DFT results

Compound  Space group  Method  Mean atomic volume [Å³/atom]
MgK2GeTe4  I-42m  r2SCAN+rVV10  32.5